Computed values

| formula | space group | functional | 589 nm refractive index with excitonic contributions included | experimental value |
|---|---|---|---|---|
| fluorite-type tin dioxide | - | HSE06+BSE | 2.358 | SnO2 (rutile, P42/mnm): refractive index = 2.006 |
| zirconia | No. 137 | HSE06+BSE | 2.385 | ZrO2 (tetragonal, P42/nmc): refractive index = 2.05 (film, visible region, approximate) |
| cubic potassium niobate | - | G0W0+BSE | 2.552 | KNbO3 (Amm2): refractive index = 2.33 (at 633 nm) |